DFT results

GaTeCl [Pnnm], sheet, 1 layer / PBE0@PBE / theoretical E_gap 3.78 eV